trivalent silicon defect (neighbors: 2 Ge + 1 Si) near the interface of Si-lattice-matched strained Si0.75Ge0.25(001) with a HfO2-on-SiO2 dielectric, 0.6 Å into the Si0.75Ge0.25 from interface 4, the lower (001) face of Si0.75Ge0.25 against SiO2, total charge 0, reaction: Si• + NH3 → Si-NH2 + H by HSE06 (remark: one path at one site in one model; the bonds that change differ from those named; the released atom ends up bonded, not free; not checked against measurements) -> initial-state energy relative to the isolated neutral dangling bond and gas-phase NH3 0.18 eV, ETS relative to neutral DB + NH3(g) 1.55 eV, EFS relative to neutral DB + NH3(g) 1.04 eV
a Si dangling bond (backed by two O and one Si) near the interface of SiO2 on Si(110), 1.4 Å into the amorphous SiO2 from interface 1, total charge 0, reaction: Si• + NH3 → Si-NH2 + H by RPBE (remark: one path at one site in one model; the released atom ends up bonded, not free; an end point may not be fully relaxed; not checked against measurements) -> initial-state energy relative to the isolated neutral dangling bond and gas-phase NH3 1.03 eV
threefold-coordinated Si atom with one dangling bond and three Si neighbours, near the interface between Al2O3 and Si(001), 0.9 Å into the Si from interface 1, the upper (001) face of Si against Al2O3, total charge 0, reaction: Si• + NH3 → Si-NH2 + H by RPBE (remark: one path at one site in one model; the bonds that change differ from those named; the released atom ends up bonded, not free; not checked against measurements) -> initial-state energy relative to the isolated neutral dangling bond and gas-phase NH3 0.42 eV, ETS relative to neutral DB + NH3(g) 2.14 eV